{"compound": "a shorted capacitor of polar (Pca21) ZrO2 (001) between Si-ended CoSi2(001) electrodes", "system": "8 cation planes thick, fluorite-type CoSi2 strained to fit the film, abrupt single-domain model, polarization counted from cubic fluorite", "method": "PBEsol on r2SCAN+rVV10 geometries", "remark": "the same calculation in HSE06 missed its lab check", "n-type SBH (polarization away from the interface) [eV]": 1.15, "EC − EF at the interface that the polarisation points towards [eV]": 1.14, "EF − EV at the interface that the polarisation points away from [eV]": 2.66, "Schottky barrier for holes ΦBp (P toward the contact) [eV]": 2.67}
{"compound": "MFM capacitor at V = 0 (film: Pca21 Hf0.5Zr0.5O2 (001), both electrodes: WN (0001) with W termination)", "system": "8-cation-layer film, cation-ordered, WN electrodes (NiAs structure) strained to the film's lattice, monodomain, sharp interfaces, polarization referenced to the cubic fluorite phase", "method": "RPBE on r2SCAN+rVV10 geometries", "remark": "the same calculation in HSE06 missed its lab check; the electrode is strained by up to 7.2%", "n-type SBH (polarization away from the interface) [eV]": 1.93, "EC − EF at the interface that the polarisation points towards [eV]": 1.89, "EF − EV at the interface that the polarisation points away from [eV]": 2.24, "Schottky barrier for holes ΦBp (P toward the contact) [eV]": 2.28}
{"compound": "a shorted capacitor of wurtzite ZnO (0001) between Ta-ended TaN(111) electrodes", "system": "8 cation planes thick, rock-salt TaN strained to fit the film, single domain", "method": "r2SCAN+rVV10", "remark": "the same calculation in HSE06 missed its lab check; an interface reacted; sensitive to the k-mesh; carriers spilled into the film in r2SCAN+rVV10, so barriers and fields reflect a pinned band edge, not the interface", "n-type SBH (polarization away from the interface) [eV]": -0.15, "EC − EF at the interface that the polarisation points towards [eV]": -0.14, "EF − EV at the interface that the polarisation points away from [eV]": 1.34, "Schottky barrier for holes ΦBp (P toward the contact) [eV]": 1.33}
{"compound": "a shorted capacitor of polar (Pca21) HfO2 (111) between Si-ended NiSi2(111) electrodes", "system": "6 cation planes thick, fluorite-type NiSi2 strained to fit the film, abrupt single-domain model, polarization counted from cubic fluorite", "method": "PBEsol on r2SCAN+rVV10 geometries", "remark": "the same calculation in HSE06 missed its lab check; the electrode is strained by up to 6.5%", "n-type SBH (polarization away from the interface) [eV]": 1.04, "EC − EF at the interface that the polarisation points towards [eV]": 1.46, "EF − EV at the interface that the polarisation points away from [eV]": 3.36, "Schottky barrier for holes ΦBp (P toward the contact) [eV]": 2.94}